As2SSe2 [R-3m] / DFT (LDA) (remark: doubtful: it includes the strain energy of another functional's geometry) / ΔEf: -0.16 eV per atom
KPN2 [Fd-3m] / SCAN (remark: doubtful: it includes the strain energy of another functional's geometry) / ΔEf: -0.66 eV per atom